Calculations on Mg5PdPt4 [P4/mmm, tetragonal] with r²SCAN yield an unscreened free-carrier plasma energy ħω_p of 7.01 eV, a minimum principal-axis bare plasma energy ħω_p,min of 6.58 eV, an energy of the lowest plasmon mode of 15.68 eV, a −ε′/ε″ (633 nm) of 0.70, an absorptance averaged over the solar spectrum in the opaque limit of 30 % and a luminous transmittance of a 10 nm thick film of 29 %.
With r²SCAN, we obtain for Sr2CaZn4Ga3 [P-4m2] an unscreened free-carrier plasma energy ħω_p of 4.31 eV, a minimum principal-axis bare plasma energy ħω_p,min of 3.84 eV, an energy of the lowest plasmon mode of 11.70 eV, a −ε′/ε″ (633 nm) of 0.11, an absorptance averaged over the solar spectrum in the opaque limit of 38 % and a luminous transmittance of a 10 nm thick film of 23 %.